Calculated properties

crystal  space group  functional  HSE06 band gap reduction due to spin-orbit coupling [eV]
Sc3AsTe3  P2_1/m, #11  HSE06 with spin-orbit coupling  0.00